DFT results

crystal & system & method & remark & absolute IR intensity A per cell (E-field perpendicular to the surface) [km/mol] \\
\hline
Ge(111), with one H on each top Ge atom & band of the rock of CH3 bonded to N (the 2nd highest in wavenumber of 3 such; 3 modes per cell) at the reacting site after the step Ge-H* + Hf(NMe2)4 → Ge-Hf(NMe2)3* + HNMe2, 1.2 nm² cell & rev-vdW-DF2 & not checked against measurements; the product may have lower forms & 5.9 \\